Calculated properties

solid Re(C5HMe4)O3 (C5HMe4 has SMILES Cc1c(C)c(C)[cH-]c1C), molecular crystal, space group P21/c
functional: rev-vdW-DF2
Re-O bond length (avg.): 1.758 Å
Re-C bond length (avg.): 2.408 Å
shortest intermolecular d(H···H): 2.20 Å
intermolecular d$_{min}$(O···H): 2.50 Å
intermolecular d$_{min}$(O···C): 3.17 Å
intermolecular d$_{min}$(Re···C): 3.85 Å

solid Re(C$_{7}$H$_{15}$O$_{2}$)O$_{3}$ (C$_{7}$H$_{15}$O$_{2}$ has SMILES COC(C)(C)C(C)(C)[O-]), molecular crystal, space group Pbca, Z = 8
functional: rev-vdW-DF2
Re-O bond length (avg.): 1.888 Å
intermolecular d$_{min}$(O···H): 2.48 Å
shortest intermolecular d(H···H): 2.31 Å
intermolecular d$_{min}$(O···C): 3.24 Å
intermolecular d$_{min}$(Re···C): 4.09 Å